## C out-diffusion at Al-terminated Al3Ta(110), 1.4 C atoms/nm², from the most stable subsurface site within 2.15 Å of the surface to the most stable surface site
r2SCAN+rVV10 + harmonic transition-state theory on rescaled rev-vdW-DF2 geometries and vibrations results
remark: not checked against measurements
log₁₀ k (T = 200 °C, k in s⁻¹): -6.7
log₁₀ k (T = 300 °C, k in s⁻¹): -3.2
log₁₀ k (T = 400 °C, k in s⁻¹): -0.8

## inward diffusion of F at the Ru/Si-terminated CsCl-type RuSi(110) surface, 1.4 F atoms/nm², from its most stable site up to 2.15 Å deep to that 2.15 to 4.3 Å deep
r2SCAN+rVV10 + harmonic transition-state theory on rescaled rev-vdW-DF2 geometries and vibrations results
remark: not checked against measurements; the shallow and deep sites lie at nearly one depth; a host atom moved far off its site; metastable, as a structure with a displaced host atom lies lower; rough, as the saddle is mainly a motion of other atoms
log₁₀ k (T = 200 °C, k in s⁻¹): 12.3
log₁₀ k (T = 300 °C, k in s⁻¹): 12.4
log₁₀ k (T = 400 °C, k in s⁻¹): 12.5

## inward diffusion of H at the Al-terminated θ-CuAl2(001) surface, 1.4 H atoms/nm², from its most stable site on the surface to that up to 2.15 Å deep, no tunneling
RPBE + harmonic transition-state theory on rescaled rev-vdW-DF2 geometries and vibrations results
remark: not checked against measurements
log₁₀ k (T = 200 °C, k in s⁻¹): 3.2
log₁₀ k (T = 300 °C, k in s⁻¹): 4.9
log₁₀ k (T = 400 °C, k in s⁻¹): 6.1

## F diffusion toward the bulk at the Si-terminated TaSi2(10-12) surface, F_ads → F_sub for the weakest-bound of 5 adatoms per cell (4.9 atoms nm⁻²), minimum-energy sites, subsurface site taken within the first 2.15 Å, coadsorbates staying on the surface
RPBE + harmonic transition-state theory on rescaled rev-vdW-DF2 geometries and vibrations results
remark: not checked against measurements
log₁₀ k (T = 200 °C, k in s⁻¹): -29.7
log₁₀ k (T = 300 °C, k in s⁻¹): -22.4
log₁₀ k (T = 400 °C, k in s⁻¹): -17.3

## SnO2 (amorphous), reaction Sn-O + CH3OH → Sn-OCH3 + H-O of one molecule with one Sn-O bond, single 1.92 Å bond picked for low TS energy, attacked Sn 6-fold coordinated by O, leaving O 2-fold coordinated by Sn, bond angle at that O 140°
transition-state theory on r2SCAN+rVV10 results
remark: not checked against measurements; a learned potential made the glass; other bonds change too; the search is unsure in glasses with a metal; includes the molecule's move from another atom, where it may react more easily; rough, as the saddle's unstable mode wasn't resolved; the attacked bond doesn't fully break; no tunnelling or back reaction
log₁₀ of the elementary-step rate constant in s⁻¹ once the molecule has reached the bond, at 400 °C: 8.0
log₁₀ of the elementary-step rate constant in s⁻¹ once the molecule has reached the bond, at 900 °C: 10.1

## amorphous As2Se3, reaction As-As + HF → As-F + H-As of one molecule with one As-As bond, at one 2.46 Å bond picked as typical, with the attacked As bonded to 2 Se and 1 As, and the leaving As to 2 Se and 1 As at angles of 88° and 105° to the bond
transition-state theory on r2SCAN+rVV10 results
remark: not checked against measurements; a learned potential made the glass; may be several orders of magnitude too high; the highest of 2 saddles; no tunnelling or back reaction
log₁₀ of the elementary-step rate constant in s⁻¹ once the molecule has reached the bond, at 25 °C: -19.2
common logarithm of the rate per bond in s⁻¹ at sorption equilibrium with 1 bar of gas at 25 °C: -19.3

## InGaZnO4 (amorphous), reaction Ga-O + NH3 → Ga-NH2 + H-O of one molecule with one Ga-O bond, one site chosen for a low-lying TS, bond length 1.91 Å, attacked Ga neighbors: 5 O, leaving O neighbors: 2 Ga + 1 In, angles to the bond: 104°, 105°
transition-state theory on r2SCAN+rVV10 results
remark: not checked against measurements; a learned potential made the glass; other bonds change too; the search is unsure in glasses with a metal; includes the molecule's move from another atom, where it may react more easily; rough, as the saddle's unstable mode wasn't resolved; no tunnelling or back reaction
log₁₀ of the elementary-step rate constant in s⁻¹ once the molecule has reached the bond, at 400 °C: 5.4
log₁₀ of the elementary-step rate constant in s⁻¹ once the molecule has reached the bond, at 900 °C: 8.7

## amorphous Al2SiO5, reaction Si-O + H2 → Si-H + H-O of one molecule with one Si-O bond, at one 1.64 Å bond picked as typical, with the attacked Si bonded to 4 O, and the leaving O to 1 Si and 2 Al at angles of 128° and 132° to the bond
transition-state theory on r2SCAN+rVV10 results
remark: not checked against measurements; a learned potential made the glass; other bonds change too; the search is unsure in glasses with a metal; no tunnelling or back reaction
log₁₀ of the elementary-step rate constant in s⁻¹ once the molecule has reached the bond, at 400 °C: -8.1
common logarithm of the rate per bond in s⁻¹ at sorption equilibrium with 1 bar of gas at 400 °C: -15.0
log₁₀ of the elementary-step rate constant in s⁻¹ once the molecule has reached the bond, at 900 °C: 0.3
common logarithm of the rate per bond in s⁻¹ at sorption equilibrium with 1 bar of gas at 900 °C: -5.9

## SiOCN (amorphous, 11 at% H, model formula Si40O40N18C10H14), reaction Si-O + CH3OH → Si-OCH3 + H-O of one molecule with one Si-O bond, one bond chosen as representative, 1.6 Å long, coordination 3 O + 1 C at the attacked Si and 2 Si at the leaving O, angle at that O 120°
transition-state theory on r2SCAN+rVV10 results
remark: not checked against measurements; the glass is a bond-switching model; may be several orders of magnitude too high; rough, as the saddle's unstable mode wasn't resolved; the attacked bond doesn't fully break; a higher saddle may lie on the way; no tunnelling or back reaction
log₁₀ of the elementary-step rate constant in s⁻¹ once the molecule has reached the bond, at 25 °C: -39.0
common logarithm of the rate per bond in s⁻¹ at sorption equilibrium with 1 bar of gas at 25 °C: -39.0

## H diffusion toward the bulk at the Si-terminated ZrSi2(021) surface, axes c < a < b, 1.6 H atoms/nm², from its most stable site on the surface to that up to 2.58 Å deep, no tunneling
r2SCAN+rVV10 + harmonic transition-state theory on rescaled rev-vdW-DF2 geometries and vibrations results
remark: not checked against measurements
log₁₀ k (T = 200 °C, k in s⁻¹): 3.0
log₁₀ k (T = 300 °C, k in s⁻¹): 4.7
log₁₀ k (T = 400 °C, k in s⁻¹): 5.9

## N diffusion into the Si/Ti-terminated TiSi(210) surface, axes b < c < a, 1.0 N atoms/nm², from its most stable site up to 2.15 Å deep to that 2.15 to 4.3 Å deep
RPBE + harmonic transition-state theory on rescaled rev-vdW-DF2 geometries and vibrations results
remark: not checked against measurements
log₁₀ k (T = 200 °C, k in s⁻¹): -1.6
log₁₀ k (T = 300 °C, k in s⁻¹): 1.0
log₁₀ k (T = 400 °C, k in s⁻¹): 2.8

## outward diffusion of P at the Si-terminated IrSi(011) surface, axes b < a < c, 1.3 P atoms/nm², from its most stable site up to 2.15 Å deep to that on the surface
RPBE + harmonic transition-state theory on rescaled rev-vdW-DF2 geometries and vibrations results
remark: not checked against measurements; a host atom moved far off its site; metastable, as a structure with a displaced host atom lies over 1 eV lower; a lower route may have been missed; the saddle leads to a state with a displaced host atom
log₁₀ k (T = 200 °C, k in s⁻¹): 11.3
log₁₀ k (T = 300 °C, k in s⁻¹): 11.6
log₁₀ k (T = 400 °C, k in s⁻¹): 11.8